Within HISS, Ni2Cu13 in P-1 is found to have a calculated bandgap of 0.00 eV.

Within HSE12s, CoPd in P-6m2 is found to have a calculated bandgap of 0.00 eV. When Pd0.5Co0.5 (alloy) is measured, the band gap is 0 eV (metallic, no gap).

The (001) face of SnNbHf in I4/mmm (slab thickness = 22.7 Å) was studied in HSE06, where its calculated bandgap equals 0.00 eV.

Within WC, TiSi2 in P2_1/m is found to have a calculated bandgap of 0.00 eV. Measurements on TiSi2 (face-centred orthorhombic, Fddd) find a band gap of 0 eV (a metal, no gap).